Calculated properties

DFT (r2SCAN) run on ZnAsS (Pnma) finished: density ρ = 4.217 g/cm³, mean nearest-neighbour distance = 2.322 Å, a-axis lattice constant = 12.35 Å, b-axis lattice constant = 3.682 Å, c-axis lattice parameter = 5.970 Å, avg. NN distance at the As site (4 neighbors) = 2.587 Å
DFT (LDA) run on Cu3In3Sb2 (#25) finished: density ρ = 7.893 g/cm³, mean nearest-neighbour distance = 2.654 Å, a-axis lattice constant = 3.906 Å, b-axis lattice constant = 5.669 Å, c-axis lattice parameter = 7.398 Å, average distance from the In site to its first coordination shell = 3.218 Å
DFT-PBEsol run on LiHgAs3O6 (R3) finished: density ρ = 4.210 g/cm³, mean nearest-neighbour distance = 1.827 Å, a-axis lattice constant = 9.492 Å, c-axis lattice parameter = 8.013 Å, avg. NN distance at the Li site (9 neighbors) = 2.625 Å
DFT-PBEsol run on MnRbPBr (#9) (remark: not the ground state) finished: density ρ = 3.761 g/cm³, mean nearest-neighbour distance = 2.536 Å, a-axis lattice constant = 7.404 Å, b-axis lattice constant = 11.98 Å, c-axis lattice parameter = 5.352 Å, conventional unit cell angle β = 110.9 degrees
DFT-PBE run on In2RhLi (#225) finished: density ρ = 8.109 g/cm³, mean nearest-neighbour distance = 2.826 Å, a-axis lattice constant = 6.527 Å, avg. NN distance at the In site (8 neighbors) = 2.826 Å
DFT-PBE run on LaY4P5 (R-3m) finished: density ρ = 4.550 g/cm³, mean nearest-neighbour distance = 2.861 Å, a-axis lattice constant = 4.061 Å, c-axis lattice parameter = 49.78 Å, avg. NN distance at the P site (6 neighbors) = 2.873 Å
DFT (r2SCAN) run on VZrCSi (#160) finished: density ρ = 5.441 g/cm³, mean nearest-neighbour distance = 2.259 Å, a-axis lattice constant = 3.144 Å, c-axis lattice parameter = 19.50 Å, avg. NN distance at the V site (3 neighbors) = 2.074 Å
DFT-PBE run on GeZrTi2O8 (#119) finished: density ρ = 4.459 g/cm³, mean nearest-neighbour distance = 1.844 Å, a-axis lattice constant = 6.547 Å, c-axis lattice parameter = 6.735 Å, avg. NN distance at the Ge site (8 neighbors) = 2.237 Å
DFT-PBE run on MoO2Se (#123) finished: density ρ = 4.712 g/cm³, mean nearest-neighbour distance = 2.055 Å, a-axis lattice constant = 3.776 Å, c-axis lattice parameter = 5.114 Å, avg. NN distance at the Mo site (4 neighbors) = 1.888 Å
DFT-PBE run on Al2LuLaO6 (#155) finished: density ρ = 7.257 g/cm³, mean nearest-neighbour distance = 1.988 Å, a-axis lattice constant = 5.327 Å, c-axis lattice parameter = 12.96 Å
DFT-PBE run on Ta2Zr (#227) finished: density ρ = 12.32 g/cm³, mean nearest-neighbour distance = 2.945 Å, a-axis lattice constant = 7.876 Å, avg. NN distance at the Ta site (6 neighbors) = 2.784 Å
DFT-PBEsol run on Ti2CrMnO6 (#146) finished: density ρ = 4.887 g/cm³, mean nearest-neighbour distance = 1.942 Å, a-axis lattice constant = 5.033 Å, c-axis lattice parameter = 13.88 Å, avg. NN distance at the Cr site (6 neighbors) = 1.988 Å
DFT (r2SCAN) run on SnGe (#186) finished: density ρ = 5.526 g/cm³, mean nearest-neighbour distance = 2.650 Å, a-axis lattice constant = 4.320 Å, c-axis lattice parameter = 7.116 Å, shortest interatomic distance involving Sn = 2.650 Å
DFT (LDA) run on cubic BaZrO3 (Pm-3m), -0.75% biaxial strain in the (001) plane finished: density ρ = 6.446 g/cm³, mean nearest-neighbour distance = 2.241 Å, min. Zr–1NN distance = 2.065 Å, first-shell Zr bond distance (max.) = 2.088 Å, (001) out-of-plane strain = 0.387 % [observed: unstrained BaZrO3 (cubic, Pm-3m): density 6.26 g/cm³ (theoretical (X-ray) density)]
DFT-PBE run on K2AuAlI6 (P4/mmm) finished: density ρ = 4.476 g/cm³, mean nearest-neighbour distance = 3.035 Å, a-axis lattice constant = 5.755 Å, c-axis lattice parameter = 11.91 Å, avg. NN distance at the Al site (6 neighbors) = 2.819 Å
PBE+D3(BJ) run on HfSeTe (#156) finished: density ρ = 8.052 g/cm³, mean nearest-neighbour distance = 2.732 Å, a-axis lattice constant = 3.793 Å, c-axis lattice parameter = 6.374 Å, avg. NN distance at the Hf site (6 neighbors) = 2.769 Å